Pb6Se5 (space group C2/m) | r2SCAN+rVV10 | bare plasma frequency ω<sub>pl</sub> 1.21 eV | square root of the mean-square Fermi velocity 4.65 ×10⁵ m/s | bulk resistivity × electron mean free path 166 ×10⁻¹⁶ Ω m² | smallest principal plasma frequency 1.16 eV | maximum plasma frequency 1.28 eV | product of bulk resistivity and mean free path (ρ<sub>0λ</sub>) along the optimal axis 155 ×10⁻¹⁶ Ω m²
tetragonal CoH<sub>5</sub>Zr<sub>2</sub> (space group P4/ncc, No. 130) | r2SCAN | PDOS(E<sub>F</sub>) of zirconium 4d orbitals per eV per atom of Zr 0.51 | PDOS(E<sub>F</sub>) of cobalt 3d orbitals per eV per atom of Co 0.51 | PDOS(E<sub>F</sub>) of hydrogen 1s orbitals per eV per atom of H 0.008
Sr2BiAlO6 (space group P21/c) | r2SCAN+SOC | SOC-induced valence-band spin splitting 0.00 meV | α (VB spin splitting) 0.00 eV Å | spin splitting of the conduction band 0.00 meV | spin-splitting parameter α of the conduction band 0.00 eV Å
monoclinic Ag<sub>3</sub>Mg<sub>2</sub>O<sub>16</sub>P<sub>5</sub> (space group P2/c, No. 13) | r2SCAN | NN P–O separation 1.49 Å | NN Mg–O separation 2.03 Å | NN Ag–O separation 2.35 Å